{"compound": "vapor-phase ligand metathesis of GaH2(C2H5) with AlH3 giving GaH3 and AlH2(C2H5)", "method": "collision-limit rate theory on ωB97M-V//ωB97X-D3(BJ)", "remark": "not checked against measurements; no saddle was found, and the real rate may be far lower; the pair may be trapped as a complex", "upper limit to log10 of the reaction efficiency k/k_coll at 300 °C (high-pressure limit)": -0.1, "upper limit to log10 of the reaction efficiency k/k_coll at 400 °C (high-pressure limit)": -0.1}
{"compound": "the gas-phase ligand exchange ScH2Br + SiH4 → ScH3 + SiH3Br", "method": "collision-limit rate theory on ωB97M-V//ωB97X-D3(BJ)", "remark": "not checked against measurements; no saddle was found, and the real rate may be far lower", "upper limit to log10 of the reaction efficiency k/k_coll at 100 °C (high-pressure limit)": -20.3, "upper limit to log10 of the reaction efficiency k/k_coll at 200 °C (high-pressure limit)": -16.0, "upper limit to log10 of the reaction efficiency k/k_coll at 300 °C (high-pressure limit)": -13.2, "upper limit to log10 of the reaction efficiency k/k_coll at 400 °C (high-pressure limit)": -11.2}